- C4H9NO2Se [P-1], P = 6 GPa: r2SCAN+D3(BJ) volume 7.3 A^3/atom